DFT results

At the DFT (PBEsol) level, the (10-10) surface of Nb4V2C3 (P31m) (4.6 Å film) shows a D(E) averaged from about 0.2 eV below to about 0.2 eV above EF of 0.912 states/eV per atom.

According to r2SCAN meta-GGA, neutral antisite vanadium on the Sr sublattice in SrAgVO4 (No. 11) (28-atom supercell, elemental reference states) (remark: doubtful: it includes the strain energy of another functional's geometry) has a ΔEf of 3.5 eV.

According to PET-OMat-S (machine-learned potential), the (1 1 0) surface of fluorite PaO2 (slab thickness = 5.7 Å) has a surface formation energy of 1.2 J m⁻².

At the HSE03 level, Nb5B2As (No. 69) shows a D(E) averaged from about 0.4 eV below to about 0.4 eV above EF of 0.237 states/eV per atom.

According to r2SCAN meta-GGA, a W-on-Bi substitution in La4BiAs2Se (No. 10) (1 out of 4) has a ΔE_sub of 6.3 eV.

At the r2SCAN meta-GGA level, the (101) surface of Sr2La4Sn3O2 (I4/mmm) (14.5 Å film) shows a mean nearest-neighbour (NN) spacing of 2.734 angstrom, a distance between the top and bottom atomic planes of the slab of 13.62 angstrom and a minimum distance between any two atoms of 2.445 angstrom.

According to BEEF-vdW, the (110) surface of Sc3Ir2Cu (P4/mmm) (8.9 Å film) (remark: doubtful: it includes the strain energy of another functional's geometry) has a surface formation energy of 1.5 J m⁻².

At the r2SCAN meta-GGA level, the (1 0 0) surface of Ti2Si (No. 140) (slab thickness = 12.2 Å) shows a surface formation energy of 2.9 J m⁻².

According to DFT (PBEsol), the (0 1 0) surface of Si (No. 11) (H-terminated 11.5 Å slab) has a VBM depth below vacuum of 4.8 eV.

At the PET-MAD-S 1.6 (machine-learned potential) level, the (1 0 0) surface of ordered Hg0.75Zn0.25Se (No. 121) (slab thickness = 15.0 Å) shows a surface formation energy of 0.4 J m⁻².

According to r2SCAN meta-GGA, a neutral Al-site vacancy (site 2 of 3) in TiCo6Al5 (No. 65) (36-atom supercell, elemental reference states) has a ΔEf of 3.1 eV.

At the HSE06+D3 level, a sheet of WMoS2Se2 (C2/m) (2 layers) shows an EA of 4.2 eV.